Computed values

elementary step *SiClN(C(CH3)(NCH(CH3)2))(CH(CH3)2) → *SiN(C(CH3)(NCH(CH3)2))(CH(CH3)2) + *Cl on the Co/Si termination of CoSi(100) by rev-vdW-DF2 → Si-Cl distance in the transition state (breaking bond) 2.94 Å, magnitude of the transition state's imaginary frequency (rigid slab) 61 cm-1, net Bader charge on the adsorbate in the transition state -0.30 e, zero-point correction to the forward barrier 0.01 eV
dissociation of SiCl3OC(CH3)(CHC(CH3)(O))* into SiCl2OC(CH3)(CHC(CH3)(O))* and Cl* on Si-terminated RhSi(011) (MnP structure, b < a < c setting) by rev-vdW-DF2 → Si-Cl distance in the transition state (breaking bond) 2.27 Å, magnitude of the transition state's imaginary frequency (rigid slab) 104 cm-1, net Bader charge on the adsorbate in the transition state -1.63 e, zero-point correction to the forward barrier -0.02 eV
formation of SiBrCl* and an adsorbed chlorine atom from SiBrCl2* on silicon-terminated C49-type TiSi2(021) (Miller indices for a < c < b) by rev-vdW-DF2 (remark: the saddle has no imaginary mode on a rigid slab; the barrier may be too low, as DFT didn't follow the whole path) → Si-Cl distance in the transition state (breaking bond) 2.88 Å, net Bader charge on the adsorbate in the transition state -0.75 e, zero-point correction to the forward barrier -0.03 eV
the reaction SiClOH* → SiOH* + Cl* on Si-terminated hexagonal MoSi2(10-11) by rev-vdW-DF2 → Si-Cl distance in the transition state (breaking bond) 2.29 Å, magnitude of the transition state's imaginary frequency (rigid slab) 102 cm-1, net Bader charge on the adsorbate in the transition state -0.31 e, zero-point correction to the forward barrier -0.04 eV
the reaction SiHCl3* → SiHCl2* + Cl* on Mo(111) by rev-vdW-DF2 (remark: it probably has a faster way to split; the saddle is mainly another motion than the bond's breaking) → Si-Cl distance in the transition state (breaking bond) 2.10 Å, magnitude of the transition state's imaginary frequency (rigid slab) 192 cm-1, net Bader charge on the adsorbate in the transition state -0.25 e, zero-point correction to the forward barrier 0.02 eV
SiClF2* ⟶ SiF2* + Cl* at the Si-terminated (011) facet of PtSi (lattice constants b < a < c) by rev-vdW-DF2 → Si-Cl distance in the transition state (breaking bond) 2.73 Å, magnitude of the transition state's imaginary frequency (rigid slab) 121 cm-1, net Bader charge on the adsorbate in the transition state -0.25 e, zero-point correction to the forward barrier -0.03 eV
reaction SiCl* + H* → HCl* + Si* on Ni/Si-terminated NiSi(111) by rev-vdW-DF2 → Si-Cl distance in the transition state (breaking bond) 2.73 Å, Cl-H distance in the transition state (forming bond) 1.48 Å, magnitude of the transition state's imaginary frequency (rigid slab) 333 cm-1, net Bader charge on the adsorbate in the transition state -0.07 e, zero-point correction to the forward barrier -0.10 eV
dissociation of adsorbed SiHCl3 into adsorbed SiHCl2 and Cl on the Co/Si-terminated CoSi2(110) surface by rev-vdW-DF2 (remark: it probably has a faster way to split) → Si-Cl distance in the transition state (breaking bond) 2.15 Å, magnitude of the transition state's imaginary frequency (rigid slab) 90 cm-1, net Bader charge on the adsorbate in the transition state -0.20 e, zero-point correction to the forward barrier -0.03 eV